DFT results

crystal	symmetry	case	theory	remark	result
one Zn atom on free-standing monolayer 1H-MoSe2 with a vacancy of one Mo and all its six Se neighbours	-	-	r2SCAN+rVV10	not checked against measurements; the empty opening is metastable; the atom falls into the opening, which then holds it; leaving the opening costs more	penetration barrier through the sheet from the landing site 0.00 eV
aqueous conversion of [NbO(C6H5O2)(OH)2(H2O)] (distorted octahedral, singlet, ligand bound by 1 phenolic O and 1 phenolic OH, protonated at coordinated phenolic O) to [NbO(C6H5O2)(OH)2(H2O)2] (octahedral, singlet, ligand bound by 1 phenolic O, protonated at phenolic O)	-	balanced by liquid water; ligand, in any protonation state: catecholate	r2SCAN-D4/SMD//B3LYP-D4 with no outer waters	not checked against measurements	standard free energy change ΔG° at 25 °C 8.9 kJ/mol
Y–Sc co-doped polar o-phase HfO2 (Pca2_1) with Y on 3.12% and Sc on 3.12% of cation sites, compensated by vacancies on 1.56% of O sites	-	stress-free, one Hf30YScO63 SQS, monodomain, 1 = long axis, 3 = polarization direction with fluorite as the nonpolar reference	r2SCAN+rVV10	not checked against measurements	elastic constant C44 92 GPa; elastic constant C55 90 GPa; elastic constant C66 128 GPa
Ru(0001) (clean surface)	-	reaction Ru(EtCp)2 → C14H17Ru* + H* (by C-H scission; Ru(EtCp)2 = bis(ethylcyclopentadienyl)ruthenium) at a full inhibitor layer of acetylacetone (enol) (bound by Hacac → C5H7O2* + ½ H2; 2.5 per nm²), less one molecule per cell,, surface cell area 1.57 nm², p = 10 Pa	transition-state theory on rev-vdW-DF2//r2SCAN+rVV10	not checked against measurements; with estimated vibrations	k_B T² d ln k/dT for the reaction from the adsorbed state at 250 °C 0.47 eV; decadic logarithm of the rate coefficient in s⁻¹ for reaction out of the adsorbed state at 250 °C 8.3; decadic logarithm of the reverse reaction rate constant, k in s⁻¹, at 250 °C 7.5; log10 γ (γ = reaction probability per collision) at 250 °C -2.1
SiHCH3* dissociation to SiCH3* + H* on Si-terminated IrSi(011) (cell axes ordered b < a < c)	-	-	RPBE//rev-vdW-DF2	not checked against measurements	energy change of the surface reaction, each species adsorbed on its own -0.11 eV
one CO2 molecule on free-standing monolayer h-BN with a ten-atom hole (two fused rings) whose 8 rim atoms each carry one H	-	the relaxed defect's two sides differ, and one is called the upper	HSE06-D3(BJ) on r2SCAN+rVV10 geometries	r2SCAN+rVV10 missed its lab check on the few such cases measured; partly strain, at r2SCAN+rVV10's lattice constant	energy at the top of the permeation barrier, measured from the gas-phase level 0.178 eV; barrier to pass through the sheet from its physisorption well on the upper side 0.352 eV
Si(001)-(2×1):H surface with SB steps of the nonrebonded type, bare only at the reaction site	-	reaction PH2* + H* → PH* + H2(g) (elimination from an adsorbed fragment; the group's H leaves with the other site's H, and its P atom bonds to that site) at two neighbouring atoms of a step's edge (Si-PH2 and Si-H), lateral cell area of 4.73 nm²	transition-state theory on rev-vdW-DF2//r2SCAN+rVV10	not checked against measurements	decadic logarithm of the kinetic constant for passing over the barrier, k in s⁻¹, at 400 °C -2.1; decadic logarithm of the kinetic constant for passing over the barrier, k in s⁻¹, at 600 °C 1.6; decadic logarithm of the kinetic constant for passing over the barrier, k in s⁻¹, at 800 °C 3.9; decadic logarithm of the kinetic constant for passing over the barrier, k in s⁻¹, at 1000 °C 5.5
isolated neutral Mg–Te atom pair	-	lowest state found, impact parameter b = 0, vs. E_cm	scalar-relativistic r2SCAN	not checked against measurements	closest-approach distance at 1 eV 1.934 Å; closest-approach distance at 3 eV 1.821 Å; closest-approach distance at 10 eV 1.596 Å; closest-approach distance at 30 eV 1.316 Å; closest-approach distance at 100 eV 1.013 Å; closest-approach distance at 300 eV 0.778 Å
gas-phase dissociative ionization e⁻ + ZrCp2Me2 → ZrCp2Me⁺ + CH3 + 2 e⁻	-	-	B2GP-PLYP-D3(BJ)//ωB97X-D3(BJ)	not checked against measurements	thermochemical onset at 0 K 8.29 eV
Ga vacancy with 3 added H near the amorphous Al2O3/amorphous InGaZnO4 interface	-	d_int = 0.4 Å (in a-InGaZnO4, from interface #1)	HSE	one site in one model; shallow levels aren't counted; includes a wider rearrangement of the stack	stable charge state at the VBM of amorphous InGaZnO4 4 e; stable charge state with the Fermi level at the conduction band minimum of a-InGaZnO4 0.00 e
AsI⁻ + O dissociation channel of electron attachment to an isolated AsOI molecule	-	-	B2GP-PLYP-D3(BJ)//ωB97X-D3(BJ)	not checked against measurements	thermochemical onset at 0 K 3.58 eV
interstitial C defect in the near-interface region of a SiO2/4H-SiC(11-20) stack	-	0.9 Å into the 4H-SiC from interface 1, bonded to 1 C + 2 Si at charge +2, bonded to 1 C + 3 Si at charge -2	HSE	one site in one model; the defect moves or rebonds away from this site	net spin polarization N↑ − N↓ in charge state +2 0.00 μB; length of the shortest bond formed by the C atom, with C, in the +2 charge state 1.393 Å; IAO charge on the carbon atom (q = +2) -0.39 e
Y adatom on free-standing single-layer 1H-MoS2 containing three empty S columns about one ring	-	as adsorbed, periodic sheet model with 75 atoms	HSE06+rVV10 on r2SCAN+rVV10 geometries	-	energy of the highest occupied state referenced to the atom-side vacuum level -5.59 eV; LUMO energy relative to the vacuum level on the atom's side -4.63 eV
NH2/NH-terminated amorphous Si3N4 (4.3 NH2/nm², 4.3 NH/nm²)	-	reaction [C5H7O2]* + Ru(chd)(CO)3 → [C5H7O2]Ru(chd)(CO)2* + CO (Ru(chd)(CO)3 = tricarbonyl(1,3-cyclohexadiene)ruthenium) at a full inhibitor layer of acetylacetone (enol) (bound by Hacac + NH2* → C5H7O2* + NH3; 3.4 per nm²), surface cell area 1.16 nm², p = 10 Pa	transition-state theory on rev-vdW-DF2//r2SCAN+rVV10	not checked against measurements; its edge-sharing tetrahedra may be unusually reactive; one patch of a glass that a learned potential made; the slab has a lower form; with estimated vibrations	Arrhenius activation energy for desorption of the gaseous product at 250 °C 0.13 eV; log10 of the first-order rate constant for desorption of the gaseous product in s⁻¹ at 250 °C 12.7
Mg at the Σ5 (310)[001] symmetric tilt grain boundary in fcc Cu	-	one solute atom per 0.81 nm²	RPBE	the same calculation in r2SCAN missed its lab check	minimum segregation energy over all sites, relative to a substitutional site in bulk Cu (negative if bound) -0.79 eV
clean RuAl(110) surface with an adsorbed Ir_2 cluster	-	without surface reaction	r2SCAN+rVV10	this method missed its lab check; the program warned about an electronic state; the slab's magnetism may be an artefact	energy of the heaped or upright form less the flat-lying form 3.29 eV
amorphous InGaZnO4	-	In atom (neighbours O at 2.08, 2.14, 2.18, 2.19 and 2.27 Å; H at 1.90 Å; nearest metal Ga at 2.98 Å; 1.9 Å from the defect) at an O vacancy holding two H (charge 0; as two H on metals; the missing O was bonded to 3 In and 1 Zn; nearest metals In at 1.8 Å, Zn at 2.0 Å, In at 2.2 Å, In at 2.6 Å and Ga at 3.5 Å)	LAK ΔSCF on r2SCAN geometries	not checked against measurements; a learned potential made the glass; includes a lasting rearrangement of the glass	In 3d chemical shift in binding energy, referenced to the average of all In sites in the defect-free film -0.13 eV
dissociative ionization of gaseous Ru(CO)4(NH3) to Ru(CO)4⁺ + NH3 + 2e⁻ by electron impact	-	-	PBE0-D3(BJ)//ωB97X-D3(BJ)	not checked against measurements	thermochemical onset at 0 K 8.38 eV
a rearranged form of amorphous Al2O3 with OH, after replacing 1.8 OH per nm² by Br	-	1.11 nm² cell	r2SCAN+rVV10	a rebuilt layer, which a real surface needn't reach; one patch of a glass that a learned potential made	vacuum-referenced VBM of the slab's upper half -7.33 eV; lowest unoccupied eigenvalue of the upper half of the slab, aligned to the vacuum level -2.37 eV
C14 HfAl2	P6_3/mmc	-	optB88-vdW//rev-vdW-DF2	not checked against measurements	harmonic ΔG of formation at 200 °C -0.402 eV atom⁻¹; harmonic ΔG of formation at 300 °C -0.396 eV atom⁻¹; harmonic ΔG of formation at 400 °C -0.390 eV atom⁻¹
gas-phase reaction CHCl3 → CCl3 + H	-	-	CCSD(T)//PBE0-D3(BJ)	-	bond dissociation enthalpy, ΔH_298 391.7 kJ/mol
perovskite compound BaTiO3	-	(110) film clamped to the lattice of SrRuO3, space group Amm2, pseudocubic axes a ≤ b, single domain at 0 K and fixed strain	r2SCAN+rVV10 with PBEsol's Born charges and ε∞	this method missed its lab check; the cell is polar, so this may be a frozen ferroelectric's response; r2SCAN+rVV10 missed a lab check of how strain shifts anatase's soft mode	field-induced polarization perpendicular to the film at 1 MV/cm, for the softer field polarity 3.29 μC cm⁻²; energy density ∫E dP on charging to 1 MV/cm in the softer of the two out-of-plane directions 1.67 J/cm³
bare Ir(111) slab	-	surface Ir atom (bonded to 9 Ir, and to N of the adsorbate; 0.1 Å above the adsorbate-free surface's top heavy atom; one of 2 alike) beside the adsorbed product of the step NH3 → NH2* + H* (NH3 dissociates at a bond to H), adsorbed at an areal density of 0.98/nm²	PBEsol ΔSCF on r2SCAN+rVV10 geometries	the product may have lower forms	binding energy E_b of the iridium 4f7/2 level with respect to the Fermi energy after calibration to one experimental line 60.63 eV; iridium 4f7/2 core-electron binding energy shift (ΔCEBE) from the same level in the substrate -0.18 eV
an adlayer of acac on Co/Si-terminated CoSi(100)	-	1.56 nm² cell, acac: acetylacetonate	optB88-vdW//rev-vdW-DF2	not checked against measurements	ΔE_f per adsorbate at θ = 5.1 nm⁻² (ref. CH4(g), H2O(g), H2(g)) 4.85 eV
wz-CoO(0001) with 5.7 bridging OH nm⁻², as a model of the native oxide on cobalt	-	reaction H2 → H* + H*, slab cell with a surface area of 1.40 nm²	r2SCAN+rVV10	this method missed its lab check on barriers	activation barrier relative to the adsorbed state 0.40 eV; apparent activation energy relative to the separated reactants 0.29 eV
RbAgF3	I4/mcm	r2SCAN structure	r2SCAN + SOC + Boltzmann transport with a constant mean free path	the same calculation in r2SCAN missed its lab check; the mean Hall coefficient's sign depends on the scattering that is assumed	weak-field ordinary Hall coefficient at 295 K with the magnetic field along the a axis -6.47 ×10⁻¹⁰ m³/C; low-field ordinary R_H (295 K, H ∥ c) 3.14 ×10⁻¹⁰ m³/C; direction-averaged initial slope dρ_H/dB of the ordinary Hall resistivity at 295 K (negative if electron-like) -3.27 ×10⁻¹⁰ m³/C
W on the Sc site at the Σ5 (210)[001] symmetric tilt grain boundary of L1_2 Al3Sc	-	boundary loaded with 2.68 solute atoms per nm²	PBEsol + Landauer transport	the same calculation in r2SCAN missed its lab check on pure metals' clean boundaries; may not be converged	change in specific resistance relative to the clean grain boundary 0.67 fΩ m²; resistance–area product (RA) 2.15 fΩ m²; 1 − T̄ (T̄ = mean electron transmission probability) 55.5 %; Landauer conductance per unit area 0.2576 ×10¹⁵ S/m²
layered Ruddlesden-Popper perovskite Sr5Ti4O13	-	(001) film at +3% biaxial strain, space group Cmc21, the ideal Ruddlesden-Popper cell's axes a ≤ b, single domain at 0 K and fixed strain	DFT-LDA	the same calculation in r2SCAN+rVV10 missed its lab check; the cell is polar, so this may be a frozen ferroelectric's response	ΔD/(ε_0 ΔE) normal to the film between E = ±1 MV/cm 29.2; electric-field-induced polarisation normal to the film plane at 1 MV/cm 2.50 μC cm⁻²; energy-storage density W at 1 MV/cm normal to the film 1.25 J/cm³
zincblende AlAs	F-43m	point defect Rh_Al	DD-RSH-CAM	-	distance between Rh and its nearest neighbor As in the 0 charge state 2.38 Å; Rh dopant offset from the lattice site at q = 0 0.27 Å; distance between Rh and its nearest neighbor As in the -1 charge state 2.46 Å; Rh dopant offset from the lattice site at q = -1 0.04 Å; distance between Rh and its nearest neighbor As in the -2 charge state 2.42 Å; Rh dopant offset from the lattice site at q = -2 0.25 Å
gas-phase reaction Al(CH3O)Cl2 → Al(HCHO)Cl2 + H	-	-	r2SCAN+rVV10//PBE0-D3(BJ)	not checked against measurements	ΔH_rxn at 298 K 379.4 kJ/mol
2H-AlN	-	Ge_Al–C_N center, lowest-energy configuration for each charge state	HSE	not checked against measurements	lowest eigenvalue of the elastic dipole tensor in charge state 0 (positive for lattice expansion) 5.0 eV; median of the three elastic dipole tensor eigenvalues for the defect with charge 0 (positive when the crystal tends to expand) 5.3 eV; maximum eigenvalue of the elastic dipole tensor P_ij for q = 0 (positive = expansive) 6.0 eV
zincblende GaAs	-	point defect W_i, lowest-energy configuration for each charge state	DD-r2SCAN	-	isotropic elastic dipole in charge state 0 (positive for lattice expansion) 3.5 eV